GaAlN$_{2}$ [P$\bar{4}$m2], at 2.5 gigapascals by DFT-r2SCAN (remark: without LO-TO splitting) -> highest Γ-point phonon frequency 802 1/cm